r²SCAN+D3(BJ) run on NbMn2S6 (C2/m, monoclinic) finished: ΔEf = -0.99 eV/atom